{"formula": "KFeAs₂O₇", "sg": "#2", "xc": "r²SCAN+U", "K 3p PDOS per atom integrated over occupied states": 6.0, "occupied K 3p band center relative to the valence band maximum [eV]": -10.86, "Fe 3d PDOS per atom integrated over occupied states": 5.6, "occupied Fe 3d band center relative to the valence band maximum [eV]": -5.44, "As 4s PDOS per atom integrated over occupied states": 0.5, "occupied As 4s band center relative to the valence band maximum [eV]": -8.58}
{"formula": "Na₂Mn(SeO₄)₂·2H₂O", "sg": "#14", "xc": "r²SCAN+U", "Mn 3d PDOS per atom integrated over occupied states": 5.1, "occupied Mn 3d band center relative to the valence band maximum [eV]": -1.98, "H 1s PDOS per atom integrated over occupied states": 0.4, "occupied H 1s band center relative to the valence band maximum [eV]": -7.96, "Se 4p PDOS per atom integrated over occupied states": 1.4, "occupied Se 4p band center relative to the valence band maximum [eV]": -6.50}
{"formula": "Cs3ZrF7", "sg": "Cm", "xc": "r2SCAN meta-GGA", "Cs 5p PDOS per atom integrated over occupied states": 5.9, "occupied Cs 5p band center relative to the valence band maximum [eV]": -5.31, "Zr 4d PDOS per atom integrated over occupied states": 1.5, "occupied Zr 4d band center relative to the valence band maximum [eV]": -2.78, "F 2p PDOS per atom integrated over occupied states": 5.7, "occupied F 2p band center relative to the valence band maximum [eV]": -1.71}
{"formula": "Y₃RhIrPtZn₃", "sg": "#174", "xc": "r2SCAN meta-GGA", "Y 4d PDOS per atom integrated over occupied states": 2.2, "mean energy of the filled yttrium 4d states measured from the Fermi level [eV]": -2.82, "Rh 4d PDOS per atom integrated over occupied states": 8.8, "mean energy of the filled rhodium 4d states measured from the Fermi level [eV]": -2.32, "Ir 5d PDOS per atom integrated over occupied states": 8.3, "mean energy of the filled iridium 5d states measured from the Fermi level [eV]": -2.57}
{"formula": "ZnC2O4N4H6", "sg": "Pc", "xc": "r²SCAN+rVV10", "N 2p PDOS per atom integrated over occupied states": 3.8, "occupied N 2p band center relative to the valence band maximum [eV]": -5.52, "H 1s PDOS per atom integrated over occupied states": 0.5, "occupied H 1s band center relative to the valence band maximum [eV]": -7.44}
{"formula": "V₂RuGe", "sg": "#11", "xc": "r2SCAN meta-GGA", "Ge 4p PDOS per atom integrated over occupied states": 3.0, "mean energy of the filled germanium 4p states measured from the Fermi level [eV]": -4.23}
{"formula": "Zn₂VO₄(OH)", "sg": "#62", "xc": "r2SCAN meta-GGA", "H 1s PDOS per atom integrated over occupied states": 0.3, "occupied H 1s band center relative to the valence band maximum [eV]": -6.62}
{"formula": "Sr2Au4Zn3Ga", "sg": "P-4m2", "xc": "r2SCAN meta-GGA", "Ga 4p PDOS per atom integrated over occupied states": 2.9, "mean energy of the filled gallium 4p states measured from the Fermi level [eV]": -2.82}
{"formula": "Mg₁₂ZnIn₃", "sg": "#123", "xc": "r2SCAN meta-GGA", "Zn 3d PDOS per atom integrated over occupied states": 10, "mean energy of the filled zinc 3d states measured from the Fermi level [eV]": -7.38, "In 5s PDOS per atom integrated over occupied states": 1.7, "mean energy of the filled indium 5s states measured from the Fermi level [eV]": -5.62, "In 5p PDOS per atom integrated over occupied states": 3.6, "mean energy of the filled indium 5p states measured from the Fermi level [eV]": -2.50}
{"formula": "La₂PtCuAu", "sg": "#11", "xc": "r2SCAN meta-GGA", "Cu 3d PDOS per atom integrated over occupied states": 9.7, "mean energy of the filled copper 3d states measured from the Fermi level [eV]": -2.67, "Au 5d PDOS per atom integrated over occupied states": 9.6, "mean energy of the filled gold 5d states measured from the Fermi level [eV]": -5.00}
{"formula": "Ti₂RhPt₉", "sg": "#123", "xc": "r2SCAN meta-GGA", "Ti 3d PDOS per atom integrated over occupied states": 2.7, "mean energy of the filled titanium 3d states measured from the Fermi level [eV]": -3.12, "Rh 4d PDOS per atom integrated over occupied states": 8.3, "mean energy of the filled rhodium 4d states measured from the Fermi level [eV]": -2.18, "Pt 5d PDOS per atom integrated over occupied states": 8.9, "mean energy of the filled platinum 5d states measured from the Fermi level [eV]": -3.80}
{"formula": "Y3MnNi8", "sg": "R3m", "xc": "r2SCAN meta-GGA", "Y 4d PDOS per atom integrated over occupied states": 2.4, "mean energy of the filled yttrium 4d states measured from the Fermi level [eV]": -2.63, "Mn 3d PDOS per atom integrated over occupied states": 5.5, "mean energy of the filled manganese 3d states measured from the Fermi level [eV]": -3.38, "Ni 3d PDOS per atom integrated over occupied states": 8.9, "mean energy of the filled nickel 3d states measured from the Fermi level [eV]": -1.90}
{"formula": "Rb₃LaHo₂Se₆", "sg": "#12", "xc": "r²SCAN+rVV10", "Se 4p PDOS per atom integrated over occupied states": 4.9, "occupied Se 4p band center relative to the valence band maximum [eV]": -1.37}
{"formula": "Sr3Ni4Sb4", "sg": "I-43m", "xc": "r2SCAN meta-GGA", "Ni 3d PDOS per atom integrated over occupied states": 9.0, "mean energy of the filled nickel 3d states measured from the Fermi level [eV]": -1.86, "Sb 5s PDOS per atom integrated over occupied states": 1.7, "mean energy of the filled antimony 5s states measured from the Fermi level [eV]": -10.03, "Sb 5p PDOS per atom integrated over occupied states": 4.2, "mean energy of the filled antimony 5p states measured from the Fermi level [eV]": -3.33}
{"formula": "Rb₃PuCl₆", "sg": "#14", "xc": "r²SCAN+U", "Rb 4p PDOS per atom integrated over occupied states": 6.0, "occupied Rb 4p band center relative to the valence band maximum [eV]": -10.19, "Pu 6d PDOS per atom integrated over occupied states": 1.8, "Pu 5f PDOS per atom integrated over occupied states": 5.2, "occupied Pu 5f band center relative to the valence band maximum [eV]": -0.54, "Cl 3p PDOS per atom integrated over occupied states": 5.6}
{"formula": "Ba₃Ag₂Sn₃", "sg": "#63", "xc": "r2SCAN meta-GGA", "Ba 5p PDOS per atom integrated over occupied states": 6.0, "mean energy of the filled barium 5p states measured from the Fermi level [eV]": -13.77, "Ag 4d PDOS per atom integrated over occupied states": 9.9, "mean energy of the filled silver 4d states measured from the Fermi level [eV]": -4.64, "Sn 5s PDOS per atom integrated over occupied states": 1.7, "mean energy of the filled tin 5s states measured from the Fermi level [eV]": -6.88}
{"formula": "La4Ag3Zn2", "sg": "P-3m1", "xc": "r2SCAN meta-GGA", "La 5d PDOS per atom integrated over occupied states": 2.5, "mean energy of the filled lanthanum 5d states measured from the Fermi level [eV]": -1.65, "La 4f PDOS per atom integrated over occupied states": 0.2, "mean energy of the filled lanthanum 4f states measured from the Fermi level [eV]": -1.23, "Ag 4d PDOS per atom integrated over occupied states": 9.7, "mean energy of the filled silver 4d states measured from the Fermi level [eV]": -4.89}
{"formula": "Ba₂InSn₃", "sg": "#69", "xc": "r2SCAN meta-GGA", "Ba 5p PDOS per atom integrated over occupied states": 6.0, "mean energy of the filled barium 5p states measured from the Fermi level [eV]": -14.06, "In 5s PDOS per atom integrated over occupied states": 1.3, "mean energy of the filled indium 5s states measured from the Fermi level [eV]": -6.00, "In 5p PDOS per atom integrated over occupied states": 2.4, "mean energy of the filled indium 5p states measured from the Fermi level [eV]": -2.74}
{"formula": "CoMnAsO₆", "sg": "#15", "xc": "r²SCAN+U", "Co 3d PDOS per atom integrated over occupied states": 6.8, "occupied Co 3d band center relative to the valence band maximum [eV]": -4.85, "Mn 3d PDOS per atom integrated over occupied states": 4.8, "occupied Mn 3d band center relative to the valence band maximum [eV]": -3.91, "As 4s PDOS per atom integrated over occupied states": 0.6, "occupied As 4s band center relative to the valence band maximum [eV]": -9.52}
{"formula": "Tb₂Si₂O₇", "sg": "#2", "xc": "r2SCAN meta-GGA", "Tb 5d PDOS per atom integrated over occupied states": 1.1, "occupied Tb 5d band center relative to the valence band maximum [eV]": -3.16, "Si 3p PDOS per atom integrated over occupied states": 0.9, "occupied Si 3p band center relative to the valence band maximum [eV]": -4.29, "O 2p PDOS per atom integrated over occupied states": 5.0, "occupied O 2p band center relative to the valence band maximum [eV]": -2.65}
{"formula": "ScHf2Zr4Ti", "sg": "P4/mmm", "xc": "r2SCAN meta-GGA", "Ti 3d PDOS per atom integrated over occupied states": 2.7, "mean energy of the filled titanium 3d states measured from the Fermi level [eV]": -1.16}
{"formula": "Ba2MgAu4Ga3", "sg": "P-4m2", "xc": "r2SCAN meta-GGA", "Ga 4p PDOS per atom integrated over occupied states": 2.6, "mean energy of the filled gallium 4p states measured from the Fermi level [eV]": -2.72}
{"formula": "Ti₃Fe₈Pt", "sg": "#156", "xc": "r2SCAN meta-GGA", "Ti 3d PDOS per atom integrated over occupied states": 2.9, "mean energy of the filled titanium 3d states measured from the Fermi level [eV]": -2.08, "Fe 3d PDOS per atom integrated over occupied states": 6.8, "mean energy of the filled iron 3d states measured from the Fermi level [eV]": -2.64, "Pt 5d PDOS per atom integrated over occupied states": 9.0, "mean energy of the filled platinum 5d states measured from the Fermi level [eV]": -3.86}
{"formula": "BaYMgNbO₆", "sg": "#1", "xc": "r2SCAN meta-GGA", "Ba 5p PDOS per atom integrated over occupied states": 5.9, "occupied Ba 5p band center relative to the valence band maximum [eV]": -9.84, "Y 4d PDOS per atom integrated over occupied states": 1.2, "occupied Y 4d band center relative to the valence band maximum [eV]": -2.36, "Nb 4d PDOS per atom integrated over occupied states": 2.6, "occupied Nb 4d band center relative to the valence band maximum [eV]": -3.34}
{"formula": "Mg₄Au₃Ge", "sg": "#123", "xc": "r2SCAN meta-GGA", "Au 5d PDOS per atom integrated over occupied states": 9.8, "mean energy of the filled gold 5d states measured from the Fermi level [eV]": -5.17, "Ge 4s PDOS per atom integrated over occupied states": 1.8, "mean energy of the filled germanium 4s states measured from the Fermi level [eV]": -8.15, "Ge 4p PDOS per atom integrated over occupied states": 3.5, "mean energy of the filled germanium 4p states measured from the Fermi level [eV]": -2.93}
{"formula": "Ba₂CoIr₃O₁₂", "sg": "#12", "xc": "r²SCAN+U", "Ba 5p PDOS per atom integrated over occupied states": 5.9, "mean energy of the filled barium 5p states measured from the Fermi level [eV]": -12.28, "Co 3d PDOS per atom integrated over occupied states": 6.9, "mean energy of the filled cobalt 3d states measured from the Fermi level [eV]": -3.76, "Ir 5d PDOS per atom integrated over occupied states": 6.2, "mean energy of the filled iridium 5d states measured from the Fermi level [eV]": -4.51}
{"formula": "KPb₂", "sg": "#194", "xc": "r2SCAN meta-GGA", "K 3p PDOS per atom integrated over occupied states": 6.0, "mean energy of the filled potassium 3p states measured from the Fermi level [eV]": -15.27, "Pb 6s PDOS per atom integrated over occupied states": 1.8, "mean energy of the filled lead 6s states measured from the Fermi level [eV]": -8.19, "Pb 6p PDOS per atom integrated over occupied states": 2.5, "mean energy of the filled lead 6p states measured from the Fermi level [eV]": -1.96}
{"formula": "LaNiAl9", "sg": "P63/mmc", "xc": "r2SCAN meta-GGA", "Al 3p PDOS per atom integrated over occupied states": 2.1, "mean energy of the filled aluminum 3p states measured from the Fermi level [eV]": -3.98}
{"formula": "Sr₅Ag", "sg": "#12", "xc": "r2SCAN meta-GGA", "Ag 4d PDOS per atom integrated over occupied states": 9.9, "mean energy of the filled silver 4d states measured from the Fermi level [eV]": -4.88}
{"formula": "Ag₂HgGeTeS₃", "sg": "#8", "xc": "r²SCAN+rVV10", "Ge 4p PDOS per atom integrated over occupied states": 2.2, "Te 5s PDOS per atom integrated over occupied states": 1.8, "occupied Te 5s band center relative to the valence band maximum [eV]": -11.33, "Te 5p PDOS per atom integrated over occupied states": 4.5, "occupied Te 5p band center relative to the valence band maximum [eV]": -2.67, "S 3p PDOS per atom integrated over occupied states": 4.8}
{"formula": "MgZnNiMnTi4O12", "sg": "P1", "xc": "r²SCAN+U", "Ti 3d PDOS per atom integrated over occupied states": 1.9, "occupied Ti 3d band center relative to the valence band maximum [eV]": -4.14, "O 2p PDOS per atom integrated over occupied states": 5.1, "occupied O 2p band center relative to the valence band maximum [eV]": -3.54}
{"formula": "C13H8I2O", "sg": "Ccc2", "xc": "r²SCAN+rVV10", "I 5p PDOS per atom integrated over occupied states": 4.9, "occupied I 5p band center relative to the valence band maximum [eV]": -1.37}